Computed values

Q: What does rev-vdW-DF2 give for the (010) facet of PdPtSi2 (space group P21/m) (3.6 Å film)?
A: The WF is 5.00 eV.